- baddeleyite-type hafnium oxide, Al dopant on a Hf site next to a Sc dopant on a Hf site, charge -1, spin 1/2, about C1 symmetry, nucleus: O with 3 Hf at 2.10 to 2.14 Å and 1 O at 2.16 Å, 2.16 Å from the atom with the most spin: PBEsol on HSE06 geometries (remark: this charge is never the stable one) ¹⁷O isotropic hyperfine coupling constant -52.0 MHz, uniaxial hyperfine constant b of the oxygen-17 nucleus (A∥ = a + 2b) -58.7 MHz, ¹⁷O quadrupole coupling constant -4.67 MHz, spin density integrated over the atom's Voronoi cell 0.367 electrons